Calculated properties

When B2CS [R3m] is calculated with DFT (PBEsol) (remark: without LO-TO splitting), the highest zone-center phonon frequency is 1030 cm⁻¹.

We ran PET-OMat-S (machine-learned potential) on Cu2Mn2PAs [P4mm] (remark: without LO-TO splitting) and found that its highest zone-center phonon frequency is 371 cm⁻¹.

We ran DFT (PBEsol) on PdTe2 [P-3m1] (-3% biaxial strain in the (0001) plane) (remark: without LO-TO splitting) and found that its highest zone-center phonon frequency is 191 cm⁻¹.

We ran MACE-MPA-0 (machine-learned potential) on MgInAlO4 [Imma] (remark: without LO-TO splitting) and found that its highest zone-center phonon frequency is 637 cm⁻¹.

We ran PET-MAD-S 1.6 (machine-learned potential) on Cu2HgSiSe4 [I-4] (remark: without LO-TO splitting) and found that its highest zone-center phonon frequency is 364 cm⁻¹.

We ran PET-OMat-S (machine-learned potential) on MoNb [P4/mmm] (remark: without LO-TO splitting) and found that its highest zone-center phonon frequency is 247 cm⁻¹.

When ThRu2Ge2 [I4/mmm] is calculated with DFT (PBEsol) (remark: without LO-TO splitting), the highest zone-center phonon frequency is 290 cm⁻¹.

When Cd3HgS4 [P3m1] is calculated with DFT (PBEsol) (remark: without LO-TO splitting), the highest zone-center phonon frequency is 294 cm⁻¹.